Simulation summary

At the DFT-r2SCAN level, YWO₄ in Cmmm (ε_biax = +1.5% in the (010) plane) shows a unit-cell edge length a of 6.909 Å, a cell length b of 6.899 Å, a cell length c of 3.354 Å, a mass density of 6.995 g/cm^3, a ⟨dNN⟩ of 2.016 Å and a shortest W–neighbor distance in the first coordination shell of 1.908 Å.
At the DFT-HSE06 level, Sc₂GeO₅ in C2/c (+2% strain along the [010] axis, no transverse cell relaxation) shows a computed VBM–CBM gap of 6.0 eV.
At the DFT-PBEsol level, Y₃Tl in Pm-3m (ε_biax = +0.75% in the (111) plane) shows a V/N of 28 Å3/atom.
At the r2SCAN+D3(BJ) level, C₁₆H₃₀Si₂ in P-1 (remark: without LO-TO splitting) shows a top zone-centre optical mode of 3129 cm^-1.